DFT results

At the DFT-HSE06 level, trigonal Sc₂Se [P-3m1, no. 164] shows a DOS within ~0.2 eV of E_F of 0.917 states/eV per atom and an avg. Fermi velocity v_F of 2.977 10⁵ m/s.